LDA gives polar o-Hf$_{0.5}$Zr$_{0.5}$O$_2$ with 6.25% of the cations replaced by Si ((111) film at -2% biaxial strain, one quasi-random Hf15Zr15Si2O64 cell) (remark: not checked against measurements; linear only in small fields) a mean static permittivity (at fixed strain) of 27.9, a static permittivity normal to the film (at fixed strain) of 30.8, a static permittivity along the long axis a (at fixed strain) of 19.1, a static permittivity along b (at fixed strain) of 28.2 and a static permittivity along the polar axis c (at fixed strain) of 36.2.